{"formula": "monoclinic MoSSe", "sg": "Cm, no. 8", "xc": "PBE+D3(BJ)", "unit-cell edge length a [angstrom]": 25.51, "lattice constant b [angstrom]": 3.212, "cell parameter along the c axis [angstrom]": 5.559}
{"formula": "tetragonal C3NbTaTi", "sg": "I4mm, no. 107", "case": "neutral titanium monovacancy (VTi), supercell size: 30 atoms, reference: pure elements", "xc": "r²SCAN", "formation energy E_f [eV]": 5.85}
{"formula": "rock-salt CNb", "sg": "Fm-3m, no. 225", "xc": "GGA-PBEsol", "density of electronic states g(E) within roughly 0.2 eV on either side of the Fermi level [states/eV per atom]": 0.370, "mean Fermi velocity ⟨vF⟩ [10⁵ m/s]": 8.014}
{"formula": "herzenbergite (SSn)", "case": "(110) slab, slab thickness = 7.6 Å", "measured": "SSn (Pnma): electron affinity 3.65 eV (single crystal, 300 K, XPS and IPES)", "xc": "LAK", "electron affinity χ [eV]": 3.90}
{"formula": "triclinic Na4O5Te", "sg": "P-1, no. 2", "xc": "HSE06@PBE", "calculated energy gap [eV]": 3.60}
{"formula": "orthorhombic NbSi4Ti(100)", "sg": "Pmma, no. 51", "case": "slab thickness = 5.4 Å", "xc": "GGA-PBEsol", "density of electronic states g(E) within roughly 0.2 eV on either side of the Fermi level [states/eV per atom]": 0.435}
{"formula": "NbReSi", "sg": "P-62m", "xc": "r²SCAN", "density of electronic states g(E) within roughly 0.2 eV on either side of the Fermi level [states/eV per atom]": 0.643}
{"formula": "monoclinic CO4Si", "sg": "P2_1, no. 4", "case": "boron at the carbon position (BC), 1 out of 4", "xc": "HSE", "calculated largest gap near EF [eV]": 7.306, "calculated energy of the lowest unoccupied state relative to the highest occupied state [eV]": 0.574, "cell spin magnetic moment [μB]": 1, "maximum spin magnetic moment on a single atom [μB]": 0.361}